Calculations on monoclinic Ta2ZnBr2Cl4 (space group C2/m) with vdW-DF2 (remark: doubtful: it includes the strain energy of another functional's geometry) yield a mixing energy relative to Ta2ZnBr6 and Ta2ZnCl6 in the C2/m structure of 18.41 meV/atom.